Simulation summary

Crystal, Symmetry, Case, Functional, Remark, Result
Zr₂V₂B₃, No. 12, -, r²SCAN, -, min. V–1NN distance 2.098 Å; longest V–neighbour distance in the first coordination sphere 2.113 Å
TlHgBr₃, No. 221, -, optB86b-vdW, -, theoretical E_gap 0.00 eV
SnGeO4, I41/amd, -, r²SCAN, -, elastic stiffness c13 139.3 GPa; elastic stiffness c33 424.6 GPa; elastic stiffness c44 77.19 GPa; isotropic Poisson ratio (VRH) 0.323; vL (polycrystal) 7.143 km/s; polycrystalline shear wave velocity 3.650 km/s
CePtSi, No. 109, at 4.5 gigapascals, OFR2, -, 589 nm reflectivity 56.39 %; refractive index n (λ = 589 nm) 2.445; extinction coefficient κ (λ = 589 nm) 3.249; refractive index n (λ = 193 nm) 1.532; extinction coefficient κ (λ = 193 nm) 1.974
PdZnO2, R-3m, +5.4% shear strain between [1-100] and [0001], HSE06, -, theoretical E_gap 0.00 eV
BaNbF₆, No. 225, -, r²SCAN, -, enthalpy of formation -3.57 eV per atom
Na₃InCl₆, No. 148, -, r²SCAN, -, elastic stiffness c33 42.78 GPa; elastic stiffness c44 13.86 GPa; isotropic Poisson ratio (VRH) 0.303; vL (polycrystal) 3.911 km/s; polycrystalline shear wave velocity 2.080 km/s; elastic Debye temperature θD 236.1 K
In₃AsSb₂, No. 164, "P3̄m1 chemical order, 17% hetero-pairs", MACE-MPA-0 (machine-learned potential), -, mean atomic volume 26.9 Å^3/atom
Ca₄SnSiO₈, No. 65, -, PBEsol, -, mean atomic volume 12.0 Å^3/atom
Mn2Co3Zn, P-3m1, -, r²SCAN, -, net spin moment 1.77 Bohr magnetons per atom
HfZrCo4, P-3m1, -, MACE-MPA-0 (machine-learned potential), -, shear modulus (VRH average) 44.73 GPa; aggregate Young's modulus Y (VRH) 123.1 GPa; elastic stiffness c11 233.2 GPa; elastic stiffness c12 139.6 GPa; elastic stiffness c13 127.6 GPa; elastic stiffness c33 229.7 GPa
CoAsO₄, No. 10, -, rev-vdW-DF2, -, bulk modulus K 78 GPa
ScCo₂Sn, No. 123, "P4/mmm chemical order, 67% hetero-pairs", LDA, doubtful, energy relative to the Fm3̄m ordering 101.8 meV/atom
Co₂AgPd, No. 11, -, PET-OMat-S (machine-learned potential), -, mean atomic volume 13.9 Å^3/atom
MoRu₄Co₃, No. 35, at 4.5 gigapascals, r²SCAN, -, lattice parameter along the a axis 5.303 Å; lattice parameter b 8.276 Å; c 4.585 Å; D_calc 11.17 g/cc; average nearest-neighbor distance 2.547 Å; min. Co–1NN distance 2.524 Å
RbCd4Bi3, P4/mmm, -, PBEsol, -, enthalpy of formation -0.08 eV per atom